First-principles data

Task: estimate the optPBE-vdW result for the (10-10) surface of InSnBr3 (space group R-3) (8.9 Å film).
Answer: E<sub>vac</sub> − E<sub>VBM</sub> 5.64 eV